Simulation summary

| compound | space group | system | theory | result |
|---|---|---|---|---|
| ScAgGa | P6$_{3}$/mmc | tantalum atom occupying a scandium lattice site, 1/12 substitution | HSE06 | substitution energy 1.5 eV |
| (010)-oriented Nb$_{2}$IrPdSi$_{2}$ surface | Pmc2$_{1}$ | t$_{film}$ = 7.3 Å | r2SCAN+D3(BJ)-ATM | calculated band gap 0.0 eV |